Simulation summary

r2SCAN meta-GGA predicts that the (311) BaBi$_3$ surface [Pm$\bar{3}$m] (6.1 Å film) has a density of states within about 0.2 eV of the Fermi energy of 0.374 states/eV per atom.

HSE06 hybrid DFT predicts that the (100) Co$_2$Cu$_5$ surface [C2/m] (8.2 Å film) (remark: doubtful: the cells may be in different spin or electronic states, so their differences needn't come from the stated change) has a density of states within about 0.2 eV of the Fermi energy of 0.298 states/eV per atom, a spin polarisation in the vicinity of the Fermi level of -12.69 % and a maximum local spin moment of 2.040 Bohr magnetons.

r2SCAN meta-GGA predicts that a (100) film of Hf$_3$Si (about 11 Å thick, with Ti for the outermost Hf) has a density of states within about 0.2 eV of the Fermi energy of 0.728 states/eV per atom, a spin polarisation in the vicinity of the Fermi level of 0.12 % and a maximum local spin moment of 1.246 Bohr magnetons.

r2SCAN meta-GGA predicts that the (010) Ta$_3$Mo surface [P2$_1$/m] (9.2 Å film) has a density of states within about 0.2 eV of the Fermi energy of 0.895 states/eV per atom.

r2SCAN meta-GGA gives the (110) Fe$_6$PtPdNi$_2$ surface [P4mm] (5.6 Å film) a density of states within about 0.2 eV of the Fermi energy of 0.702 states/eV per atom and a maximum local spin moment of 3.372 Bohr magnetons.

r2SCAN+D3(BJ)+SOC predicts that the (100) Pt$_8$Sn surface [I4/mmm] (8.4 Å film) (remark: doubtful) has a density of states within about 0.2 eV of the Fermi energy of 1.134 states/eV per atom.

rev-vdW-DF2 gives the (001) V$_3$SiC surface [Pnma] (5.6 Å film) a density of states within about 0.2 eV of the Fermi energy of 1.061 states/eV per atom.

HSE06 hybrid DFT predicts that a (110) film of LaYInGa (about 8 Å thick, with Sn for the outermost In) has a density of states within about 0.2 eV of the Fermi energy of 0.504 states/eV per atom.

optPBE-vdW gives Co3PtPd [R3m] a density of states within about 0.2 eV of the Fermi energy of 1.000 states/eV per atom, a spin polarisation in the vicinity of the Fermi level of -68.27 % and a maximum local spin moment of 1.848 Bohr magnetons.

MS0 gives the (10$\bar{1}$0) IrPt$_2$ surface [P$\bar{3}$m1] (12.0 Å film) a density of states within about 0.2 eV of the Fermi energy of 1.476 states/eV per atom.

r2SCAN meta-GGA gives the (110) Ca$_2$Ag surface [Pnma] (5.3 Å film) (remark: doubtful) a density of states within about 0.2 eV of the Fermi energy of 0.706 states/eV per atom.

HSE03 predicts that the (11$\bar{2}$0) ZrAuGa surface [P6$_3$mc] (8.7 Å film) has a density of states within about 0.2 eV of the Fermi energy of 0.645 states/eV per atom.

DFT (PBEsol) gives the (100) Ca$_2$Au$_2$Al surface [C2/c] (4.9 Å film) (remark: doubtful) a density of states within about 0.2 eV of the Fermi energy of 0.647 states/eV per atom.

optB88-vdW predicts that the (001) Au$_5$Cu$_4$Ga$_2$ surface [C2/m] (9.6 Å film) has a density of states within about 0.2 eV of the Fermi energy of 0.329 states/eV per atom.

vdW-DF3-opt1 gives the (100) surface of Y2CuSe [Cmcm] (15.4 Å film) a density of states within about 0.2 eV of the Fermi energy of 0.796 states/eV per atom.

HSE03 predicts that YCuPb [P6$_3$mc] has a density of states within about 0.2 eV of the Fermi energy of 0.127 states/eV per atom.

r2SCAN meta-GGA predicts that the (101) PtAuSn$_4$ surface [P4/mmm] (3.8 Å film) (remark: doubtful) has a density of states within about 0.2 eV of the Fermi energy of 0.584 states/eV per atom.

r2SCAN meta-GGA predicts that the (10$\bar{1}$1) Ag$_2$CuAl$_2$ surface [R$\bar{3}$m] (9.9 Å film) has a density of states within about 0.2 eV of the Fermi energy of 0.307 states/eV per atom.

DFT (PBEsol) gives a (010) film of InPd4Sb3 (about 11 Å thick (on the ordered crystal's own axes), with P for the outermost Sb) a density of states within about 0.2 eV of the Fermi energy of 0.421 states/eV per atom.

r2SCAN+SOC predicts that the (010) Au$_2$GaTe$_3$ surface [Cc] (6.6 Å film) has a density of states within about 0.2 eV of the Fermi energy of 0.447 states/eV per atom.

r2SCAN meta-GGA predicts that Ti$_4$MoC$_4$ [I4/m] has a density of states within about 0.2 eV of the Fermi energy of 0.437 states/eV per atom.

r2SCAN meta-GGA predicts that HfPdAgIn [F$\bar{4}$3m] has a density of states within about 0.2 eV of the Fermi energy of 0.361 states/eV per atom and an avg. Fermi velocity v$_F$ of 5.716 10⁵ m/s.

BEEF-vdW gives the (101) surface of Ir2NiO6 [P42/mnm] (8.0 Å film) a density of states within about 0.2 eV of the Fermi energy of 0.526 states/eV per atom, a spin polarisation in the vicinity of the Fermi level of -10.45 % and a maximum local spin moment of 0.668 Bohr magnetons.

r2SCAN meta-GGA gives a (110) film of NbCu2 (about 10 Å thick ({100} on the underlying cubic axes), with Co for the outermost Cu) a density of states within about 0.2 eV of the Fermi energy of 0.864 states/eV per atom.